Simulation summary

[r2SCAN+rVV10] Sn2MoS2 in P-6m2: difference between the maximum and minimum plasma frequencies = 6.88 eV